Computed values

Ruddlesden–Popper FeSr₂O₃F was studied in r2SCAN+U, where its m_e* equals 25.00 m_e.
C₁₄H₁₅Cl₂NS (P1̄) was studied in r2SCAN+rVV10, where its m_e* equals 5.10 m_e.
bismuth disulfide (C2/m) was studied in r2SCAN+rVV10, where its m_e* equals 0.36 m_e.
CuRbCsF₄ (Cmcm) was studied in r²SCAN, where its m_e* equals 7.00 m_e.
Within r2SCAN+rVV10, AgFr₅Sb₂ (R3̄m) is found to have a m_e* of 0.16 m_e.
Within r²SCAN, VRhAs (Pnma) is found to have a m_e* of 0.87 m_e.
HfNa₂Se₃ (C2/m) was studied in r²SCAN, where its m_e* equals 0.77 m_e.
Within r2SCAN+rVV10, Ba₂OSe (I4̄2d) is found to have a m_e* of 0.33 m_e.